amorphous InGaZnO4 of low density (4.75 g/cm³), O atom (bonded to 1 In, 1 Ga and 2 Zn; 3.51 Å from the defect) at interstitial H (charge -1; as a hydroxyl; nearest metals Zn at 2.4 Å, Zn at 2.4 Å, Zn at 2.5 Å, Zn at 2.5 Å and Ga at 2.6 Å) / r²SCAN (remark: not checked against measurements; a learned potential made the glass; it may ionize in a larger cell; metals trap two of the electrons, and in HSE06 such forms are almost never as stable as charge +1; without the cell's charged background, about 0.2 eV higher per unit of positive charge; with the core hole its sign may differ) / ΔE_B(O 1s, initial state) with respect to the pristine-film O average: 0.36 eV / change in the atom's initial-state O 1s binding energy on introducing the defect: -0.45 eV
a-In–Ga–Zn–O with cation ratio In:Ga:Zn = 1:3:2, O atom (bonded to 1 Ga and 2 Zn; 3.01 Å from the defect) at an O vacancy holding one H (charge -1; as H on metal; the missing O was bonded to 1 In, 1 Ga and 1 Zn; nearest metals Zn at 1.8 Å, In at 2.3 Å, Ga at 2.8 Å, Zn at 3.2 Å and Ga at 3.5 Å) / r²SCAN (remark: not checked against measurements; a learned potential made the glass; metals trap two of the electrons, and in HSE06 such forms are almost never as stable as charge +1; includes a lasting rearrangement of the glass; without the cell's charged background, about 0.2 eV higher per unit of positive charge; with the core hole its sign may differ) / ΔE_B(O 1s, initial state) with respect to the pristine-film O average: -0.38 eV / change in the atom's initial-state O 1s binding energy on introducing the defect: 0.13 eV